DFT results

Compound & Symmetry & Theory & Result & experiment \\
\hline
ZnGeTeO6 & P42nm & r2SCAN & density ρ 6.41 g/cc; E_compound − E_competing phases 7 meV/atom; cohesion energy 4.17 eV atom⁻¹ & - \\
PbCdLi₂ & F4̄3m & r2SCAN & density ρ 6.69 g/cc; E_compound − E_competing phases 11 meV/atom; cohesion energy 2.06 eV atom⁻¹; density of states at the Fermi level 0.11 per eV per atom & - \\
NbOsCoO₆ & P4₂nm & r2SCAN & density ρ 7.35 g/cc; cohesion energy 5.87 eV atom⁻¹ & - \\
In₂Eu₃P₄ & Pnnm & r²SCAN+rVV10 & density ρ 6.03 g/cc; E_compound − E_competing phases -9 meV/atom; cohesion energy 4.02 eV atom⁻¹; density of states at the Fermi level 0.14 per eV per atom & density = 5.836 g/cm³ (orthorhombic, 90 K, calculated from X-ray cell) \\
V₅SnC₃H & Pmn2₁ & PBE & density ρ 6.47 g/cc; E_compound − E_competing phases 21 meV/atom; cohesion energy 6.01 eV atom⁻¹; density of states at the Fermi level 0.64 per eV per atom & - \\
Na2LiVO4 & I-4 & r2SCAN & density ρ 2.70 g/cc; E_compound − E_competing phases 16 meV/atom; cohesion energy 4.87 eV atom⁻¹ & - \\
ZrTi2BC2 & Cmcm & r2SCAN & density ρ 5.36 g/cc; E_compound − E_competing phases 90 meV/atom; cohesion energy 6.99 eV atom⁻¹; density of states at the Fermi level 0.28 per eV per atom & - \\
Ir₂AcP₂ & P4/nmm & r2SCAN & density ρ 12.54 g/cc; cohesion energy 5.93 eV atom⁻¹; density of states at the Fermi level 0.40 per eV per atom & - \\
NaGaS2 & C2/c & vdW-DF3-opt2 & density ρ 3.09 g/cc & - \\
W₃B₈ & Fmmm & r2SCAN & density ρ 10.67 g/cc; cohesion energy 6.90 eV atom⁻¹; density of states at the Fermi level 0.25 per eV per atom & - \\
Cu₂BaS₂ & Pnma & PBE & density ρ 5.58 g/cc; E_compound − E_competing phases -5 meV/atom; cohesion energy 3.97 eV atom⁻¹ & - \\
K₂Se₃ & P2₁2₁2 & r2SCAN & density ρ 3.40 g/cc; E_compound − E_competing phases 41 meV/atom; cohesion energy 2.77 eV atom⁻¹ & K2Se3 (Cmc21): density = 3.31 g/cm³ (directly measured, not X-ray density) \\
InPd₉ & P4/m & PBE & density ρ 11.31 g/cc; E_compound − E_competing phases 0 meV/atom; cohesion energy 3.76 eV atom⁻¹; density of states at the Fermi level 1.46 per eV per atom & - \\
Co₂CaBaO₅ & P4mm & r²SCAN+U & density ρ 5.57 g/cc; density of states at the Fermi level 0.31 per eV per atom & - \\
CsMnFeF6 & Imma & r2SCAN & density ρ 4.05 g/cc; E_compound − E_competing phases -21 meV/atom; cohesion energy 4.42 eV atom⁻¹; density of states at the Fermi level 0.10 per eV per atom & - \\
FeMnCu₂S₄ & I4̄2m & r2SCAN & density ρ 4.11 g/cc; E_compound − E_competing phases 24 meV/atom; cohesion energy 4.04 eV atom⁻¹; density of states at the Fermi level 0.55 per eV per atom & - \\